formula  system  functional  remark  free-surface segregation energy from a substitutional site in bulk Rh (negative if bound) (solute on the Rh fracture surface) [eV]
Ag at the Rh(111)/TaN(0001) coincidence interface with Ta-terminated WC-type TaN  1 solute per 1.00 nm², 16:13 surface unit cell match, twist angle 13.9°, TaN strain 1.5% and 1.5%  r2SCAN  not checked against measurements; an idealized interface, with no sites tried inside the TaN; the host has moments that may be an artifact; the conductor would break within itself first  -1.14